InAlP2 (space group Pmn21), bands: hse06, direction: fastest, kelvin: 300, field: 100, length: 50 / ensemble Monte Carlo (on r2SCAN's valleys corrected by HSE06) / electron mobility parallel to the electric field (Monte Carlo) 280 cm²/Vs